Computed values

Ti2NF2Cl in Pmmm, -3% uniaxial strain along [010] / DFT-PBEsol / calculated bandgap 0.00 eV
Ga2CdS4 in Fd-3m / B3LYP / calculated bandgap 2.83 eV [measured: Ga2CdS4 (I-4): band gap = 3.54 eV (photoconductivity response)]
CrF2 in P21/c, +2.25% uniaxial strain along [100] / HSEsol / calculated bandgap 3.65 eV
Au6GaAlCl12 in R-3m / DFT-PBEsol / calculated bandgap 0.00 eV
HfMgK2O4 in C2/m, +2% uniaxial strain along [001] / PBE0@PBE / calculated bandgap 6.41 eV
TiSiC2 in R3m, -2% biaxial strain in the (0001) plane / DFT-r2SCAN / calculated bandgap 1.50 eV
PtZrS4, 2D sheet, -2% uniaxial strain in its plane, at right angles to a shortest lattice vector / HSE06@PBE / calculated bandgap 1.36 eV
Ba3HfZr2O9 in Cmmm, on the lattice of Ba3HfTi2O9 / DFT-r2SCAN / calculated bandgap 4.05 eV
InB3N2As2 in R3m / DFT-PBEsol / calculated bandgap 0.00 eV
Ta5HfC6 in C2/m / LDA (VWN) / calculated bandgap 0.00 eV
SiGe5N8 in Pm, -1% uniaxial strain along [010] / DFT-PBEsol / calculated bandgap 2.53 eV
NbScCa2O6 in P4/mmm / DFT-r2SCAN / calculated bandgap 1.72 eV